Computed values

With r2SCAN+D3(BJ)-ATM, we obtain for ordered LiIn₀.₅Ga₀.₅S₁.₅Se₀.₅ in No. 1 (remark: doubtful: it includes the strain energy of another functional's geometry) a mixing enthalpy with respect to C2 Li₂In₂S₃Se and C2 Li₂Ga₂S₃Se of 1.490 meV atom⁻¹.